Calculated properties

BiCsMo2O8 (space group P2/c), temperature: 600, bands: hse06, carriers: electrons, doping: 19 / AMSET without the carriers' screening of phonons (r2SCAN's bands fitted to HSE06's, with spin-orbit coupling) / AMSET-predicted Seebeck coefficient α at 600 K for 10¹⁹ cm⁻³ electron doping -517 uV/K / (S²σ)_max (n-type, T = 600 K, AMSET) 1.1 μW/(cm K²) / peak n-type thermoelectric power factor S²σ at 600 K along the most favorable axis, from AMSET 2.3 μW/(cm K²) / n-type power factor anisotropy at 600 K (AMSET, best-axis peak over worst-axis value at the same doping) 78.3 / zT_max (n-type, 600 K, assumed κ_lat) 0.06
C3Hf4Pd (space group P63/mmc), temperature: 300 / r2SCAN / τ_4ph⁻¹/τ_tot⁻¹ for heat-carrying modes (r2SCAN-BTE, T = 300 K) 8.6 % / phonon mean-free-path at a normalised accumulated thermal conductivity of 0.5 at room temperature (Peierls–Boltzmann equation, r²SCAN) 20.2 nm
cubic double perovskite Ba2O6TaYb / r2SCAN (remark: the magnetic order is undecided) / maximum atomic magnetic moment μ_max 0.94 μ_B / magnetization 0.08 T / energy gain of the FM state over the most stable alternative spin configuration 0.0 meV per magnetic atom
CuS2Sc (space group P3m1) / r2SCANh / E_form -1.55 eV atom⁻¹
ThZnAsN (space group R-3m) / HSE06 / N_v*K* (electrons, HSE06) 1 / smallest principal electron effective mass (HSE06) 0.31 m_0 / effective mass m* of electrons along the axis of largest mass from the HSE06 hybrid functional 0.55 m_0 / smallest HSE06 direct gap between the first and second conduction bands near the band edge 0.38 eV / assured Fermi surface complexity factor for electrons from HSE06 1 / assured DOS mass m_d* for electrons from HSE06 0.44 m_0
CeGaO6Sb (space group P312) / r2SCAN / theoretical density 6.31 g/cc / ΔE vs. competing phases 46 meV/atom / cohesive energy (E_coh) 5.33 eV atom⁻¹
BCaN3Sr2 (space group P4/mmm) / strained cells' stresses (r2SCAN) / input longitudinal modulus for the AMSET calculation 112 GPa
KNb4O12Sr3 (space group Im-3m) / r2SCAN / theoretical density 5.50 g/cc / ΔE vs. competing phases -5 meV/atom / cohesive energy (E_coh) 6.35 eV atom⁻¹ / electronic DOS g(E_F) 0.21 per eV per atom
Ca4O6Pd (space group R-3c) / HSE06 / calculated bandgap 3.60 eV
AlO6Sc3 (space group R-3) / r2SCAN, harmonic / min ω_opt(Γ) (r2SCAN, < 0 if imaginary) 175 1/cm / largest vibrational wavenumber at the Brillouin-zone centre (r2SCAN, LO shift omitted) 708 1/cm / lowest wavenumber of the cell-doubling phonons calculated with r2SCAN (negative if imaginary) 120 1/cm / frequency of the leading phonon instability in r²SCAN (negative, 0 if no mode is unstable) 0 1/cm / highest lattice vibrational frequency from the r2SCAN meta-GGA 762 1/cm / r²SCAN mean phonon frequency 407 1/cm
lanarkite-type MoO5Pb2 / Boltzmann equation in r2SCAN / r2SCAN Boltzmann-equation mean phonon linewidth relative to frequency at room temperature 20.67 %
Er4Sb3 (space group I-43d) / r2SCAN+rVV10, Reuss's bound at 300 K / vdW-corrected r2SCAN Reuss bound on the bulk modulus at room temperature 73.8 GPa
Ag5Te4 (space group I4/m) / r2SCAN+rVV10 / magnetic moment per atom 0.00 μ_B/atom
alpha-Zr (10-12) surface (space group P63/mmc) / r2SCAN / work function 3.42 eV [lab value: Zr (P63/mmc): work function 4 eV (polycrystal, preferred literature value)]
AsO4Sm (space group I41/a) / r2SCAN / aa component of the lattice thermal conductivity tensor at room temperature (BTE with r2SCAN force constants) 9.90 W m⁻¹ K⁻¹ / b-axis lattice thermal conductivity at room temperature from the Boltzmann transport equation with r2SCAN 9.90 W m⁻¹ K⁻¹ / lattice contribution to the c-axis thermal conductivity at room temperature from Boltzmann transport theory at the r2SCAN level 7.08 W m⁻¹ K⁻¹ / phonon mean-free-path at a normalised accumulated thermal conductivity of 0.5 at room temperature (Peierls–Boltzmann equation, r²SCAN) 46.5 nm / mean κ_lat at room temperature with no phonon–isotope scattering (r2SCAN phonon BTE) 9.12 W m⁻¹ K⁻¹ / τ_4ph⁻¹/τ_tot⁻¹ for heat-carrying modes (r2SCAN-BTE, T = 300 K) 2.6 %
C15 LaMg2 (space group Fd-3m) / r2SCAN / E_form -0.15 eV atom⁻¹